rhombohedral ZnInGaO4 (space group R3m, #160), Co_Ga, ordered configuration, charge state 0, spin S = 2/2; PBEsol (partly with r²SCAN force constants) + T-matrix (remark: not checked against measurements; leaves out scattering by the defect's spin or reorientation; the real, disordered material conducts heat much less well); lowest-lying phonon scattering resonance frequency, phase-shift derived, sharp or broad: 2.5 THz
alpha-Ga2O3 (space group R-3c, #167), Zn_Ga, +1 charge state with 2 unpaired e⁻; PBEsol (partly with r²SCAN force constants) + T-matrix (remark: not checked against measurements; the defect's scattering is probably a little low; a charged defect's resonance can depend on the cell's size; leaves out scattering by the defect's spin or reorientation; the change in the bonds probably reaches beyond the atoms calculated; sensitive to a small gap between the defect's levels); lowest-lying phonon scattering resonance frequency, phase-shift derived, sharp or broad: 3.9 THz
monoclinic HfO2, Li_Hf, net charge -3 e; r²SCAN + T-matrix (remark: not checked against measurements; the defect's scattering is probably a little low; a charged defect's resonance can depend on the cell's size; the host's anharmonic force constants fit less well than usual; rough, as an atom is too loosely held to be harmonic); lowest-lying phonon scattering resonance frequency, phase-shift derived, sharp or broad: 4.5 THz
wurtzite AlN, Ni_i, +2 charge state with 2 unpaired e⁻; HSE06 (partly with r²SCAN force constants) + T-matrix (remark: not checked against measurements; the defect's scattering is probably a little low; a charged defect's resonance can depend on the cell's size; leaves out scattering by the defect's spin or reorientation); lowest-lying phonon scattering resonance frequency, phase-shift derived, sharp or broad: 5.7 THz
3C-SiC (space group F-43m, #216), Mo_Si, uncharged, 2 unpaired e⁻; PBEsol (partly with r²SCAN force constants) + T-matrix (remark: not checked against measurements; leaves out scattering by the defect's spin or reorientation; from a small supercell, whose images affect the defect strongly); lowest-lying phonon scattering resonance frequency, phase-shift derived, sharp or broad: 4.0 THz
BN (space group F-43m), Sb on B's site, charge +1, 1 unpaired electron; HSE06 (partly with r²SCAN force constants) + T-matrix (remark: not checked against measurements; the defect's scattering is probably a little low; a charged defect's resonance can depend on the cell's size; leaves out scattering by the defect's spin or reorientation; from a small supercell, whose images affect the defect strongly); lowest-lying phonon scattering resonance frequency, phase-shift derived, sharp or broad: 5.5 THz
bixbyite In2O3 (space group Ia-3, #206), Sb_In, indium site of S6 point symmetry, defect with charge +2 e; PBEsol (partly with r²SCAN force constants) + T-matrix (remark: not checked against measurements; the defect's scattering is probably a little low; a charged defect's resonance can depend on the cell's size); lowest-lying phonon scattering resonance frequency, phase-shift derived, sharp or broad: 3.6 THz
cubic diamond (C), Ca_C, defect charge -1, spin magnetic moment 1 μ_B; HSE06 (partly with r²SCAN force constants) + T-matrix (remark: not checked against measurements; leaves out scattering by the defect's spin or reorientation; from a small supercell, whose images affect the defect strongly); lowest-lying phonon scattering resonance frequency, phase-shift derived, sharp or broad: 3.8 THz
rutile SnO2, Li_i, net charge +1 e; r²SCAN + T-matrix (remark: not checked against measurements; the defect's scattering is probably a little low; a charged defect's resonance can depend on the cell's size); lowest-lying phonon scattering resonance frequency, phase-shift derived, sharp or broad: 2.6 THz